DFT-PBEsol gives CaZn2Sb2 [P-3m1, #164] a formation energy of -0.43 eV/atom. DFT-PBEsol predicts that CO2 [P4_2/mnm, #136] has a formation energy of 0.01 eV/atom.